PBEsol on r2SCAN geometries predicts that Rh_i in amorphous Si2N2O (q = +3, midgap Fermi level, mean over the most stable site in each supercell) (remark: not checked against measurements; a learned potential made the glass; the guest binds to a flaw of the glass in some cells) has a solution energy with respect to elemental bulk Rh of 7.39 eV and a solution energy (atomic Rh reference) of 0.72 eV.
PBEsol on r2SCAN geometries gives a magnesium dopant on a silicon site (MgSi) in molybdenum disilicide (space group #139) (chemical potentials bounded by the elemental phases or spontaneous vacancy formation, competing compounds not considered) (remark: not checked against measurements; may not be converged with the cell's size) a dissolution energy of Mg from bulk Mg (Mo-rich) of 0.62 eV and a dissolution energy of Mg from bulk Mg (Si-rich) of 1.52 eV.
optB86b-vdW on r2SCAN geometries gives a palladium dopant on a tantalum site (PdTa) in tantalum disilicide (space group #180) (chemical potentials bounded by the elemental phases or spontaneous vacancy formation, competing compounds not considered) (remark: not checked against measurements) a dissolution energy of Pd from bulk Pd (Ta-rich) of 1.84 eV and a dissolution energy of Pd from bulk Pd (Si-rich) of 0.48 eV.
r2SCAN+rVV10 gives one HCl molecule in a-SiO2 (normal density, bond-switching model) (energetically preferred site in one glass model, centered 3.18 Å from the nearest atom of the unperturbed network, closest approach H–O at 1.93 Å) (remark: not checked against measurements; the glass is a bond-switching model) a solution energy (relative to the free gas, negative if bound) of -0.45 eV and a ZPE correction to the solution energy of 0.05 eV.
optB86b-vdW on r2SCAN geometries predicts that Y on Si's site in Mo3Si (space group Pm-3n) (rich limits set by the pure elements or spontaneous vacancies, ignoring other compounds) (remark: not checked against measurements) has a dissolution energy of Y from bulk Y (Mo-rich) of 2.88 eV and a dissolution energy of Y from bulk Y (Si-rich) of 4.10 eV.
RPBE on r2SCAN geometries gives a bismuth dopant on a nickel site (BiNi) in Ni2Al3 (space group #164) (chemical potentials bounded by the elemental phases or spontaneous vacancy formation, competing compounds not considered) (remark: not checked against measurements) a dissolution energy of Bi from bulk Bi (Ni-rich) of 4.46 eV and a dissolution energy of Bi from bulk Bi (Al-rich) of 2.97 eV.
RPBE on r2SCAN geometries predicts that lanthanum on a lattice site (LaAu) in gold (space group #225) (remark: not checked against measurements) has a La defect formation energy (reference: elemental bulk La) of -1.80 eV.
DD-PBE0 on r2SCAN geometries gives Rh_i in amorphous GeSe (defect charge 0, energetically preferred site of each cell, arithmetic mean over cells) (remark: not checked against measurements; a learned potential made the glass) a solution energy (atomic Rh reference) of -5.97 eV.